Computed values

acac-release step SiH$_3$OC(CH$_3$)(CHC(CH$_3$)(O))* ⟶ acac* + SiH$_3$* at the Rh(211) surface, acac: acetylacetonate
functional: r2SCAN+rVV10//rev-vdW-DF2
remark: the same calculation in rev-vdW-DF2 missed its lab check; the path may rise further; it probably has a faster way to split; only an estimate, as no saddle converged; the slab's lower magnetic state isn't used; further bonds break past the saddle
apparent activation energy relative to the gas-phase reactant: -2.71 eV

reaction NH3* → NH2* + H* on Ru(0001) precovered with 1.9 chd per nm², 1.59 nm² cell, chd: 1,3-cyclohexadiene
functional: RPBE//rev-vdW-DF2
remark: any barrier to entering the layer is left out
apparent activation energy relative to the gas-phase reactant: 0.97 eV

reaction N2H4* → 2 NH2* on Mo(110) precovered with 1.7 PhEt per nm², 1.75 nm² cell, PhEt: ethylbenzene
functional: rev-vdW-DF2
remark: this method missed its lab check on clean surfaces' barriers; the search may have missed a lower arrangement of the layer; any barrier to entering the layer is left out
apparent activation energy relative to the gas-phase reactant: -0.99 eV

decomposition of SiCl$_3$N(CH$_3$)$_2$* to N(CH$_3$)$_2$* + SiCl$_3$* on the Si-terminated (10$\bar{1}$1) facet of hexagonal-phase MoSi$_2$
functional: RPBE//rev-vdW-DF2
apparent activation energy relative to the gas-phase reactant: 1.92 eV

the reaction Ir(acac)3* → Ir(CH3C(O)CC(CH3)O)(acac)2* + H* on Ir(111) precovered with 5.0 O per nm², 1.61 nm² cell, acac: acetylacetonate
functional: rev-vdW-DF2
remark: this method missed its lab check on clean surfaces' barriers; any barrier to entering the layer is left out
apparent activation energy relative to the gas-phase reactant: -0.98 eV

the reaction cyclo[CH2CH2CH2CH2CH2]* → cyclo[CH2CH2CH2CH2CH]* + H* on Al/Sc-terminated Al3Sc(111)
functional: RPBE//rev-vdW-DF2
apparent activation energy relative to the gas-phase reactant: 1.63 eV

the reaction CH2NH* → CH2N* + H* on Si-terminated C49-TiSi2(021) (axes a < c < b)
functional: RPBE//rev-vdW-DF2
apparent activation energy relative to the gas-phase reactant: -0.09 eV

the reaction SiCl3OH* → SiCl2OH* + Cl* on Ru/Si-terminated CsCl-type RuSi(110)
functional: RPBE//rev-vdW-DF2
apparent activation energy relative to the gas-phase reactant: 1.37 eV

the reaction CO2* → CO* + O* on Al/Ni-terminated NiAl(110) precovered with 4.3 CO per nm², 0.94 nm² cell
functional: rev-vdW-DF2
remark: this method missed its lab check on clean surfaces' barriers; any barrier to entering the layer is left out; the saddle is mainly another motion than the bond's breaking
apparent activation energy relative to the gas-phase reactant: -0.25 eV